Simulation summary

Calculations on the reaction RuCp2* → Ru(cyclo[CCHCHCHCH])(Cp)* + H* on Ru(0001) precovered with 7.5 H per nm² (A = 1.59 nm²) with rev-vdW-DF2 yield a d(C–H) at the transition state for the bond being cleaved of 1.51 Å, an abs(ν<sub>imag</sub>) at the TS, rigid slab of 790 cm^-1, a total net Bader charge of the adsorbed species in the TS geometry of -0.08 e and a zero-point energy contribution to the forward activation barrier of -0.15 eV.